First-principles data

rev-vdW-DF2//r2SCAN+rVV10 gives the etch step (*Si)2SiCl2 → the surface without it + SiCl2(g) (SiCl2 leaving; once the site has reacted with 1 HCl) on Si(111) with one H on each top Si atom (1.15 nm² slab cell) (remark: r2SCAN+rVV10 missed its lab check on desorption) a ΔE to the separated products of 2.69 eV and a ΔE_des of the gaseous product of 0.47 eV.
a mean-field microkinetic model on optB88-vdW//rev-vdW-DF2 (worse than guessing on published processes) gives thermal ALD of RhSi on Si-terminated MnP-type RhSi(011) (b < a < c) using RhCl3 followed by SiH4 and then H2 (doses: 10 Pa for 2 s then 100 Pa for 10 s then 100 Pa for 10 s, with 5 s purges) (remark: this model missed its lab check; growth from the precursor alone may be false; some by-products' volatility is assumed; saturation is unsure, as dense layers rebuild the surface; unlimited, CVD-like growth from an endless supply of gas) a net Rh loading per cycle at T = 300 °C of 700 atoms/nm², a net Si loading per cycle at T = 300 °C of 940 atoms/nm², a net Rh loading per cycle at T = 400 °C of 18000 atoms/nm² and a net Si loading per cycle at T = 400 °C of 25000 atoms/nm².